Formula	Space group	System	Method	Remark	Calculated energy band gap [eV]	experiment
SnTiPb2O6	I4mm	external pressure of 6 GPa	DFT-PBE	-	2.6	-
beta-quartz GeO2	-	-	DFT (r2SCAN)	-	3.6	GeO2 (rutile, P42/mnm): optical gap 5.35 eV (direct-allowed transition)
Ni3CoB2	Fmm2	(001) in-plane biaxial strain of +1.5%, no out-of-plane cell relaxation	DFT-PBE	-	0.0	-
matlockite-type BaFCl	P4/nmm	-	HSEsol	-	6.7	-
GeSi5N8	Pm	(100) plane strained biaxially by -2.4%	GFN1-xTB (tight binding)	-	4.1	-
In3YN4	Pm-3m	-	hybrid DFT (HSE06)	doubtful: the step to a band edge, which was taken from another method's bands, may not hold here	0.4	-
tetragonal KHF2	-	+1.5% [100] uniaxial strain	HSE06@PBE	-	9.1	-
Pt2GeSi	Pmc21	-0.75% uniaxial strain along [010]	DFT (LDA)	-	0.0	-